DFT results

| Compound | Symmetry | System | Functional | Remark | Work function [eV] |
|---|---|---|---|---|---|
| CuCaP2 | - | (100) slab, ca. 10 Å thick, in the ordered crystal's own setting | HSEsol | - | 3.93 |
| WV2(10-10) surface | #164 | 3.7 Å thick film | DFT (PBEsol) | - | 4.33 |
| Ag2SbS3(010) surface | #44 | 11.8 Å thick film | hybrid DFT (HSE06) | - | 5.58 |
| divanadium trisulfide (V2S3) | #167 | (11-20)-oriented surface, 11.2 Å thick film | DFT (PBEsol) | doubtful | 5.03 |
| TiNbGe | P4/nmm | (100) surface, 10.8 Å film | HISS | - | 3.96 |
| Ca4PdIn | C2/c | (001) surface, 11.2 Å film | DFT (r2SCAN) | - | 2.90 |
| AuMgSb | - | (110) slab, ~11 Å thick, indexed on the ordered crystal's axes, outermost Mg replaced by Sn | hybrid DFT (HSE06) | doubtful | 4.34 |
| MgHf2In3 | P4/mmm | (110) surface, 4.4 Å film | DFT (r2SCAN) | - | 3.99 |
| AlPd2 | - | (001) slab, ≈15 Å thick, Pd → Au substitution at the outermost Pd sites | DFT (PBEsol) | - | 4.94 |
| GaBa2AsP(100) surface | #59 | 4.3 Å thick film | DFT (r2SCAN) | - | 2.96 |
| Ga3MnCa3Ge2 | - | (10-10) slab, ca. 12 Å thick, in the ordered crystal's own setting | DFT (r2SCAN) | - | 2.85 |
| HfNiP | Pnma | (010) surface, 7.3 Å film | rev-vdW-DF2 | - | 4.35 |